formula	space group	system	theory	remark	result
amorphous InGaZnO$_4$ generated with a cooling rate of 270 K/ps	-	O atom (bonded to 1 Ga and 3 Zn; 3.59 Å from the defect) at interstitial H (charge -1; as a hydroxyl; nearest metals Zn at 2.5 Å, Ga at 2.8 Å, In at 2.9 Å, Zn at 3.0 Å and Ga at 3.1 Å)	r2SCAN meta-GGA	such values missed their lab check; a learned potential made the glass; metals trap two of the electrons, and in HSE06 such forms are almost never as stable as charge +1; includes a lasting rearrangement of the glass	¹⁷O NMR quadrupolar coupling parameter C_Q -2.19 MHz; EFG asymmetry parameter η 0.74
dimer-reconstructed Si(100)-(2×1) surface with each dimer atom capped by one Cl	-	etch step (*Ge)(*Si)SiCl2 + Cl(g) → (*Si)SiCl3 + *Ge• (Cl• breaking the Si-Ge back bond, from the Si side; once the site has reacted with 1 Cl2; Ge in place of one of the site's Si neighbours), cell area 1.18 nm²	r²SCAN+rVV10	this method missed its lab check on barriers; includes the strain of a crowded layer; semilocal DFT tends to lower or remove radicals' barriers	forward activation barrier starting from the adsorbed reactant 0.08 eV; reverse barrier 2.30 eV
Rh	Fm$\bar{3}$m	free-standing (100) slab, 0.76 nm thick,, thickness: 4 atomic layers, top-side adsorbate: ordered Cl at 6.9 atoms/nm², temperature: 300 K, transport direction: [001]	PBEsol on rescaled r²SCAN geometries	not checked against measurements	ballistic conductance per unit width G/W 15.0 G₀/nm; Sharvin conductance per unit area 1.54 ×10¹⁵ S/m²; per-area ballistic conductance ratio (G/A)/(G/A)_bulk 0.643; electrical conductivity normalized to the bulk value for the same constant relaxation time 0.371
NH$_3$ adsorbed on Al-terminated θ-CuAl$_2$(001)	-	A = 1.46 nm²	RPBE//rev-vdW-DF2	not checked against measurements	mean adsorption energy per adsorbate at 0.7 per nm² (negative values mean binding) -0.58 eV; mean adsorption energy per adsorbate at 2.7 per nm² (negative values mean binding) -0.50 eV; mean adsorption energy per adsorbate at 4.1 per nm² (negative values mean binding) -0.37 eV; mean adsorption energy per adsorbate at 5.5 per nm² (negative values mean binding) -0.29 eV